[r2SCAN + SOC] tetragonal niobium cobalt silicide (Nb4CoSi) in P4/mcc, #124, r2SCAN structure: ρ₀λ product along a (constant mean free path approximation) = 18.9 ×10⁻¹⁶ Ω m², ρλ along the c axis at constant λ = 13.4 ×10⁻¹⁶ Ω m², ρλ (constant λ, from direction-averaged σ) = 16.6 ×10⁻¹⁶ Ω m²
[r2SCAN + SOC] MgHg2 in I4/mmm, r2SCAN structure: ρ₀λ product along a (constant mean free path approximation) = 12.4 ×10⁻¹⁶ Ω m², ρλ along the c axis at constant λ = 19.9 ×10⁻¹⁶ Ω m², ρλ (constant λ, from direction-averaged σ) = 14.2 ×10⁻¹⁶ Ω m²
[hybrid DFT (HSE06)] LiCa2Ge3 in Pnnm, r2SCAN structure, axes c < a < b: ρ₀λ product along a (constant mean free path approximation) = 75.8 ×10⁻¹⁶ Ω m², ρλ along the b axis at constant λ = 679 ×10⁻¹⁶ Ω m², ρλ along the c axis at constant λ = 17.9 ×10⁻¹⁶ Ω m², ρλ (constant λ, from direction-averaged σ) = 42.5 ×10⁻¹⁶ Ω m²
[r2SCAN + SOC] hexagonal Al-W compound Al5W in P6_322, #182, r2SCAN structure: ρ₀λ product along a (constant mean free path approximation) = 22.6 ×10⁻¹⁶ Ω m², ρλ along the c axis at constant λ = 30.6 ×10⁻¹⁶ Ω m², ρλ (constant λ, from direction-averaged σ) = 24.7 ×10⁻¹⁶ Ω m²
[r2SCAN + SOC] D022 TaGa3, r2SCAN structure: ρ₀λ product along a (constant mean free path approximation) = 56.4 ×10⁻¹⁶ Ω m², ρλ along the c axis at constant λ = 54.8 ×10⁻¹⁶ Ω m², ρλ (constant λ, from direction-averaged σ) = 55.9 ×10⁻¹⁶ Ω m²
[r2SCAN + SOC] hexagonal Re-Be compound ReBe2 in P6_3/mmc, #194, r2SCAN structure: ρ₀λ product along a (constant mean free path approximation) = 11.4 ×10⁻¹⁶ Ω m², ρλ along the c axis at constant λ = 8.20 ×10⁻¹⁶ Ω m², ρλ (constant λ, from direction-averaged σ) = 10.1 ×10⁻¹⁶ Ω m²
[DFT (PBEsol)] orthorhombic lanthanum ruthenium germanide (La2Ru3Ge5) in Ibam, #72, r2SCAN structure, axes c < a < b: ρ₀λ product along a (constant mean free path approximation) = 69.7 ×10⁻¹⁶ Ω m², ρλ along the b axis at constant λ = 119 ×10⁻¹⁶ Ω m², ρλ along the c axis at constant λ = 53.9 ×10⁻¹⁶ Ω m², ρλ (constant λ, from direction-averaged σ) = 72.6 ×10⁻¹⁶ Ω m²
[LAK] tetragonal LaC2, r2SCAN structure: ρ₀λ product along a (constant mean free path approximation) = 15.0 ×10⁻¹⁶ Ω m², ρλ along the c axis at constant λ = 9.60 ×10⁻¹⁶ Ω m², ρλ (constant λ, from direction-averaged σ) = 12.6 ×10⁻¹⁶ Ω m²